{"formula": "Hf2Pt2Co2ZnGa", "sg": "P-4m2", "case": "P = 4.5 GPa", "xc": "DFT-PBEsol", "density of states within about 0.2 eV of the Fermi level [states/eV per atom]": 0.650, "spin polarisation near the Fermi level [%]": -20.82, "largest spin moment on one atom [μB]": 0.903}
{"formula": "Rb2CoF4", "sg": "I4/mmm", "case": "under uniaxial strain of +2% in the [110] direction", "xc": "PBEsol+DMFT", "largest lasting moment of a d shell in the paramagnet [μB]": 2.932, "largest instantaneous moment of a d shell [μB]": 2.943}